{"formula": "RbInBiH", "sg": "R3m", "case": "Te substituting for Bi, 1 in 8", "xc": "LDA", "remark": "doubtful: it includes the strain energy of another functional's geometry", "energy of substitution [eV]": -0.32}
{"formula": "Hf2Mn3Ge", "sg": "P63/mmc", "xc": "r2SCAN", "remark": "doubtful: the cell is unstable against strain in DFT", "C44 [GPa]": 87.19, "Poisson's ratio (Hill)": -0.073, "longitudinal sound velocity v_l (polycrystalline) [km s⁻¹]": 3.959, "transverse sound velocity v_t of the polycrystalline aggregate [km s⁻¹]": 2.893, "elastic Debye temperature θ_D [K]": 368.1}
{"formula": "BrO4Tl (001) surface", "sg": "Pnma, No. 62", "case": "11.4 Å thin film", "xc": "r2SCAN+rVV10", "remark": "doubtful: it includes the strain energy of another functional's geometry", "surface energy γ [J m⁻²]": 0.22}
{"formula": "CdMgTe2 (11-20) surface", "sg": "R3m, No. 160", "case": "9.2 Å thin film", "xc": "mBEEF", "E_vac − E_CBM [eV]": 3.61}
{"formula": "YSc4Pd5", "sg": "P4/mmm", "case": "(101) surface, 13.0 Å film", "xc": "r2SCAN+SOC", "density of states N(E) averaged over approximately E_F ± 0.2 eV [states/eV per atom]": 0.588}
{"formula": "CaCd2Cs2S4", "sg": "C2/m, No. 12", "case": "neutral S vacancy (VS) (3-fold site), 36-atom supercell, referenced to the pure elements", "xc": "BEEF-vdW", "remark": "doubtful: it includes the strain energy of another functional's geometry", "formation energy [eV]": 2.28}
{"formula": "MgHg3S4", "sg": "P-43m", "case": "Au substituting for Mg, 1 in 4", "xc": "PBEsol+D3(BJ)", "remark": "doubtful: it includes the strain energy of another functional's geometry", "energy of substitution [eV]": 3.75}
{"formula": "MnTi2V2 (110) surface", "sg": "I4/mmm, No. 139", "case": "4.3 Å thin film", "xc": "PBEsol", "work function [eV]": 4.41}